DFT results

- cubic NbC (niobium monocarbide) (Fm-3m), point defect Mn_Nb: r2SCAN meta-GGA net Bader charge of manganese 1.28 e, magnetic moment on the Mn atom 3.47 Bohr magnetons, relaxation volume ΔV_rel -2.0 Å³, minimum Mn-C distance 2.22 angstrom